First-principles data

Formula  Space group  Theory  Result
rhombohedral Ca2YAg9  #166  DFT (r2SCAN)  Y 4d orbital occupancy per atom 1.9; occupied Y 4d band centre relative to EF -2.12 eV; Ag 4d orbital occupancy per atom 9.9; occupied Ag 4d band centre relative to EF -5.02 eV
cubic Zr3Ni6Ga2  #229  DFT (r2SCAN)  Ga 4p orbital occupancy per atom 2.7; occupied Ga 4p band centre relative to EF -3.46 eV
orthorhombic Sc11Ni4In9  #65  DFT (r2SCAN)  In 5p orbital occupancy per atom 2.5; occupied In 5p band centre relative to EF -2.62 eV
monoclinic Ta2Se9  #15  r²SCAN+rVV10  Ta 5d orbital occupancy per atom 4.0; Se 4p orbital occupancy per atom 4.2; centre of gravity of the occupied Se 4p states with respect to the top of the valence band -3.64 eV